Calculated properties

H/Mo(110) at a coverage of 7.2 atoms/nm², recoil ejection of Mo from the surface, out-of-plane outward kick to Mo, surface bonds 10 Mo-Mo and 2 Mo-H, 1.11 Å below the highest atom, 0.84 nm² cell, T 0 K by r2SCAN molecular dynamics (remark: this method missed its lab check on differences between elements' cohesive energies; it passes close to another atom; from the kinematics of one elastic head-on hit from behind, so not a sputtering threshold) → minimum He ion energy to give the threshold recoil 51.5 eV, minimum Ne ion energy to give the threshold recoil 13.8 eV, minimum Ar ion energy to give the threshold recoil 9.54 eV, minimum Kr ion energy to give the threshold recoil 7.96 eV, minimum Xe ion energy to give the threshold recoil 8.12 eV, minimum electron energy to give the threshold recoil 273 keV